DFT results

With r2SCAN+rVV10//rev-vdW-DF2, we obtain for the surface reaction between RuF₅* and BH₂* giving RuF₄* and BH₂F* on ruthenium (0001) (remark: the same calculation in rev-vdW-DF2 missed its lab check; further bonds break past the saddle) an activation barrier from reactants adsorbed at infinite separation of 0.46 eV.